DFT results

compound	system	functional	E_HOMO − E_vac of the slab before the reaction step [eV]	position of the initial slab's lowest empty electronic state relative to E_vac [eV]	transition-state shift in the cell's outward dipole with respect to the surface before the reaction step [e Å]
OH-terminated α-cristobalite SiO2(101) with 4.9 OH nm⁻² as single silanols	reaction O-Ti(OEt)3* + H2O → O-Ti(OH)(OEt)2* + EtOH (co-reactant's ligand exchange; following O-H* + Ti(OEt)4 → O-Ti(OEt)3* + EtOH; the grafted Ti is bonded to one O of the surface), 1.63 nm² surface cell	r2SCAN+rVV10	-6.82	-2.28	-0.06